First-principles data

r2SCAN+rVV10 run on Ru₂SO₆ in P1̄, no. 2 finished: crystallographic density Dx = 4.76 g/cm³, energy above the convex hull of competing phases = 68 meV per atom, energy of cohesion = 4.89 eV per atom, DOS(EF) = 0.22 per eV per atom